HSE06 hybrid DFT gives LaIrGa3 (I4mm) an elastic constant C33 of 148.8 GPa, an elastic constant C44 of 33.56 GPa, a Poisson's ratio (Hill average) of 0.347, a longitudinal speed of sound in a polycrystal of 3.873 km/s, a transverse speed of sound in a polycrystal of 1.873 km/s and an elastic Debye temperature of 230.8 K.
GGA-PBEsol predicts that ScGa2AlO6 (R-3) has an elastic constant C33 of 277.6 GPa, an elastic constant C44 of 76.60 GPa, a Poisson's ratio (Hill average) of 0.267, a longitudinal speed of sound in a polycrystal of 7.947 km/s, a transverse speed of sound in a polycrystal of 4.479 km/s and an elastic Debye temperature of 683.0 K.